Computed values

At the r2SCAN meta-GGA level, interstitial C at the coincidence interface of B20 CoSi(001) with bcc Ta(110) (preferred site, one solute per 1.15 nm², interface cell of 6:15 surface cells, relative rotation 1°, strain applied to Ta 2.7% and -3.2%) (remark: an idealized interface, with no sites tried inside the Ta; the host has moments that may be an artifact; the interface was relaxed in a higher electronic state) shows a minimum C-Co distance from the solute of 2.04 Å, a minimum C-Ta distance from the solute of 2.06 Å, a QTAIM charge of the C solute of -1.83 e and a carbon solute atomic volume from Voronoi analysis of 9.9 Å^3.